DFT results

- SnAs2Se4 (space group No. 63): r²SCAN shifted to the HSE06 gap calculated onset above band gap 0.45 eV, onset of direct absorption at 10 per μm 0.98 eV, direct absorption at 589 nm 73 per μm, efficiency of an ideal solar cell 0.5 μm thick by direct absorption 3.1 %
- Y3IrO7 (space group No. 11): r2SCAN meta-GGA distance to the next valence band of its spin 0.00 eV
- Ba2AgTeO6 (space group No. 87): r2SCAN meta-GGA bulk over shear modulus 2.76, longitudinal sound speed 4.84 km/s, transverse sound speed 2.39 km/s, mean sound speed 2.69 km/s, Debye temperature 326 K, minimum lattice thermal conductivity 0.89 W/(m K)
- ZnMnF4 (space group C2/c): r²SCAN+U nearest neighbours (Zn–F) 1.96 Å, nearest neighbours (Mn–F) 2.09 Å